Zn3Al intermetallic [P4/mmm], (1 1 0) surface plane, 7.8 Å film by mBEEF (remark: doubtful) => workfunction 4.7 eV
CdAt2, two-dimensional structure by HSE12 => electron affinity χ 3.5 eV
Hg2ZnO3 (mercury zinc oxide) [Cmc2_1], (1 0 0) surface plane, 15.8 Å film by MACE-MPA-0+D3(BJ) (machine-learned potential) => surface energy σ 0.6 J/m²
SbSeCl, Br substituting for Cl in a sheet, 1 in 12 by MS1 => theoretical largest energy gap near the Fermi level 1.472 eV, theoretical HOMO-LUMO gap 1.472 eV
CaPtAl intermetallic [Pbcm], (0 1 0) surface plane, 11.3 Å film by r²SCAN+SOC => workfunction 3.4 eV
Pb3Sn2STe4 [R3m], (11-20) surface, 4.4 Å film by r²SCAN => mean NN distance 2.888 Å, distance between the top and bottom atomic planes of the slab 2.380 Å, shortest interatomic distance 2.580 Å
Ta2Rh3 intermetallic [Fdd2] by PET-OMat-S (machine-learned potential) => lowest Γ-point phonon frequency excluding acoustic modes (imaginary reported as negative) 73.75 cm⁻¹
CrFe2Pd8 intermetallic [C2/m] by PET-OMat-S (machine-learned potential) (remark: not the ground state) => formation enthalpy -0.1 eV atom⁻¹
Ca4Bi3SbO14 [C2/m] by GGA-PBEsol => atomic volume 14 Å³/atom
Mg4Zn4S5Te3 [P3m1], substitutional P impurity at the S site (P_S) (site 3 of 5), 1 in 15 by SevenNet-0+D3(BJ) (machine-learned potential) => ΔE_sub 1.8 eV
GaAl4P2As3 [I-4m2], neutral As vacancy defect (Vac_As) (site 2 of 2), 50-atom cell, from the pure elements by r²SCAN+D3(BJ) (remark: doubtful: it includes the strain energy of another functional's geometry) => energy of formation 4.5 eV
SrTcO3 (strontium technetium oxide), film, in (110) orientation,, about 10 Å thick (on the ordered crystal's own axes) by GGA-PBEsol => electron affinity χ 3.2 eV
orthorhombic RuB2, (1 0 0) surface plane, 14.3 Å film by HSE => average DOS within approximately ±0.2 eV of the Fermi level 0.157 states/eV per atom
TaRuSi (tantalum ruthenium silicide) [Pnma] by HSE => average DOS within approximately ±0.4 eV of the Fermi level 0.456 states/eV per atom
SrScCuTe3 (strontium scandium copper telluride) [Cmcm], (1 1 0) surface plane, 4.0 Å film by HSE => theoretical band gap 1.7 eV
YAgS2 (yttrium silver sulfide) [P-42_1m], (0 0 1) surface plane, 8.2 Å film by HISS => VBM depth below vacuum 6.5 eV
RbCdInBr6 (rubidium cadmium indium bromide) [P312] by r²SCAN => B0 14 GPa
BaFe4Sb12 [Im-3], neutral Sb vacancy, 34-atom cell by r²SCAN+rVV10 (remark: doubtful) => average DOS within approximately ±0.4 eV of the Fermi level 0.459 states/eV per atom, spin polarization near the Fermi level -12.54 %, net spin magnetization integrated over the cell 6.037 Bohr magnetons, max. atomic spin moment ms 2.371 Bohr magnetons
Mg15Bi intermetallic [P-6m2], neutral Mg vacancy defect (Vac_Mg) (site 4 of 5), 32-atom cell, Bi-rich by GGA-PBEsol => energy of formation 0.6 eV
La2Pd3Ge5 [C2/c] by r²SCAN => average DOS within approximately ±0.4 eV of the Fermi level 0.336 states/eV per atom
Bi2O2S [Pnnm], (1 0 0) surface plane, 5.7 Å film by HSE => theoretical min. direct gap 2.304 eV
PtAg intermetallic, film, in (110) orientation,, about 8 Å thick ({100} on the underlying cubic axes), with Au for the outermost Ag by rev-vdW-DF2 => workfunction 5.7 eV
VRuO3 (vanadium ruthenium oxide) [P-1] by r²SCAN => atomic volume 10 Å³/atom
Ni6SnTe2 (nickel tin telluride) [I4mm], (1 0 0) surface plane, 5.6 Å film by r²SCAN => average DOS within approximately ±0.2 eV of the Fermi level 0.811 states/eV per atom